DFT results

## Cu4PdPt5 (110) surface (space group P4/mmm, #123), 5.8 Å film
r²SCAN results
mean NN distance: 2.616 Å
vertical distance between the film's topmost and bottommost nuclei: 3.970 Å
shortest interatomic distance: 2.573 Å

## TaW4Ir5 (space group P4/mmm)
PET-OMat-S (machine-learned potential) results
lowest zone-center optical phonon frequency (negative if imaginary): 48.07 1/cm

## Ni2AuSn2Sb2 (space group R-3m), (0001) surface, 8.8 Å film
OFR2 results
mean density of states in a window of roughly ±0.2 eV centred on E_F: 0.649 states/eV per atom

## O4SnSr2 (space group Cmce, #64), Ta-on-Sr substitution (Ta_Sr), 1 in 8
PET-MAD-S 1.6 (machine-learned potential) results
substitution energy E_sub: 2.4 eV

## BeHfSi (space group P63/mmc), (11-20) surface, 9.2 Å film
DFT-LDA results
WF: 4.8 eV

## AsCoFe (space group P31m, #157), Mn-on-Co substitution (Mn_Co), 1 in 9
r²SCAN results
lattice parameter a: 6.073 Å
lattice constant c: 3.557 Å
average distance from the dopant site to its 12 nearest neighbors: 2.616 Å
per-atom volume change ΔV/V_0: 0.868 %

## Pt2Sn3 (space group R-3c, #167)
OFR2 results
mean density of states in a window of roughly ±0.4 eV centred on E_F: 0.422 states/eV per atom

## VW (001) surface (space group Fd-3m, #227), 12.2 Å film
GGA-PBEsol results
mean density of states in a window of roughly ±0.2 eV centred on E_F: 1.008 states/eV per atom
spin polarization P close to the Fermi level: 25.84 %
maximum atom-resolved spin moment: 1.538 μ_B

## BeSTeZn (space group Cm, #8)
HSE results
electron effective mass: 0.38 m₀

## Cu2AlTeSe2 (space group Cmc21), (100) surface, 11.8 Å film
r²SCAN results
E_surf: 0.3 J/m2

## Cd5Mg2STe6 (space group Cm, #8), neutral missing Te atom (v_Te) (site 3 of 6), 28-atom cell
HSE results
calculated widest band gap in the vicinity of the Fermi level: 1.659 eV
calculated energy of the lowest unoccupied state relative to the highest occupied state: 1.659 eV

## chalcopyrite As2GeZn, P-on-Zn substitution (P_Zn), 1 in 16
HSE results
remark: doubtful: it includes the strain energy of another functional's geometry
substitution energy E_sub: 3.6 eV

## Br2Cl4Cs2S (space group I4/mmm, #139)
HSE03 results
calculated energy gap: 2.6 eV

## Ag2AlMn2S6 (010) surface (space group C2/m, #12), 10.1 Å film
HSE results
maximum atom-resolved spin moment: 3.695 μ_B

## ordered BaSe0.5Te0.5 (11-20) surface (space group R-3m, #166), 19.0 Å film
GGA-PBEsol results
E_surf: 0.6 J/m2

## Ni2SnY2, (010)-oriented film, about 11 Å thick, with Au for the outermost Ni
HSE results
mean density of states in a window of roughly ±0.2 eV centred on E_F: 0.479 states/eV per atom